compound  symmetry  case  method  remark  result
AlGaMgSe3Te  #1  neutral point defect Ga_Te, 35 atoms/cell  WC  -  total spin magnetic moment of the cell 1 μB; largest single-site spin moment (m_max) 0.402 μB
HgCu2SiS2Se2  #5  vanadium at the Si position, 1 in every 4 substituted  r²SCAN  -  total spin magnetic moment of the cell 1 μB; largest single-site spin moment (m_max) 1.251 μB
Cu2As2ClF9  #1  well-separated dopants  r2SCAN+rVV10  not the ground state  total spin magnetic moment of the cell 4 μB; largest single-site spin moment (m_max) 0.787 μB; pair interaction energy (negative = attractive) -0.109 eV
AlCl3  -  point defect Pb_Al in a sheet, 1 in every 8 substituted  GGA-PBEsol  -  total spin magnetic moment of the cell 1 μB; largest single-site spin moment (m_max) 0.194 μB
Ti2PbSrO6  #12  neutral point defect Ti_Sr, 40 atoms/cell  TM  doubtful  total spin magnetic moment of the cell 0.295 μB; largest single-site spin moment (m_max) 0.511 μB
CrSc3S6  #148  point defect Br_S, 16.7% Br-doped  GGA-PBEsol  -  total spin magnetic moment of the cell 4 μB; largest single-site spin moment (m_max) 3.199 μB
TiZrAl4O10  #38  neutral point defect Va_Al (site 1 of 2), 48 atoms/cell  DFT-LDA  -  total spin magnetic moment of the cell 3 μB; largest single-site spin moment (m_max) 0.681 μB
SnGeSi4N8  Pm  Al substituting for Si (site 3 of 4), 1 in 8  GGA-PBEsol  doubtful: the moment doesn't fit the electron count, so bands are partly filled on this k-mesh  total spin magnetic moment of the cell 0.666 μB; largest single-site spin moment (m_max) 0.149 μB
MoCaSiO5  #15  point defect In_Si, 1 in every 4 substituted  r²SCAN  -  total spin magnetic moment of the cell 7 μB; largest single-site spin moment (m_max) 1.153 μB
Al3GaP3Sb  #156  neutral point defect Va_Al (next to 4 P), 32 atoms/cell  mTASK  doubtful: the moment doesn't fit the electron count, so bands are partly filled on this k-mesh  total spin magnetic moment of the cell 1.444 μB; largest single-site spin moment (m_max) 0.305 μB
Ta2Bi4O11  #2  point defect Ge_Ta (site 2 of 2), 1 in every 4 substituted  r²SCAN  -  total spin magnetic moment of the cell 1 μB; largest single-site spin moment (m_max) 0.198 μB
Zn2CdBeS4  #160  point defect N_S (next to 1 Be and 3 Zn), 1 in every 16 substituted  GGA-PBEsol  doubtful  total spin magnetic moment of the cell 0.311 μB; largest single-site spin moment (m_max) 0.036 μB